Calculated properties

Compound; Space group; Case; Functional; Volume [Å³ per atom]
Sn2HfSiO6; R3; biaxial ε∥ = -1%, (0001) plane; r2SCAN+rVV10; 15.0